Simulation summary

formula	symmetry	method	result
Mg3Ag3Au2	#47	r2SCAN meta-GGA	resistivity times mean free path along worst axis 10.6 ×10⁻¹⁶ Ω m²
AcHI	#166	r²SCAN+rVV10	resistivity times mean free path along worst axis 838 ×10⁻¹⁶ Ω m²
Ru2ZnSi	#63	r2SCAN meta-GGA	resistivity times mean free path along worst axis 28.8 ×10⁻¹⁶ Ω m²
Sc2Mg2PtCuZn2	#115	r2SCAN meta-GGA	resistivity times mean free path along worst axis 11.9 ×10⁻¹⁶ Ω m²
CoPt4	#87	r2SCAN meta-GGA	resistivity times mean free path along worst axis 10.0 ×10⁻¹⁶ Ω m²; spin polarisation of current -4 %
Fe3Al2Si	#194	r2SCAN meta-GGA	resistivity times mean free path along worst axis 37.9 ×10⁻¹⁶ Ω m²
Ca2Mg6In3	#189	r2SCAN meta-GGA	resistivity times mean free path along worst axis 28.4 ×10⁻¹⁶ Ω m²
CrFe3B2	#42	r2SCAN meta-GGA	resistivity times mean free path along worst axis 17.6 ×10⁻¹⁶ Ω m²; spin polarisation of current -20 %
ScNiRhCu	#47	r2SCAN meta-GGA	resistivity times mean free path along worst axis 15.5 ×10⁻¹⁶ Ω m²
La2RhZn2	#12	r2SCAN meta-GGA	resistivity times mean free path along worst axis 25.7 ×10⁻¹⁶ Ω m²
Sc2ZnB6	Pbam	r2SCAN meta-GGA	resistivity times mean free path along worst axis 41.1 ×10⁻¹⁶ Ω m²
Ba4Pt3Ag	#25	r2SCAN meta-GGA	resistivity times mean free path along worst axis 45.2 ×10⁻¹⁶ Ω m²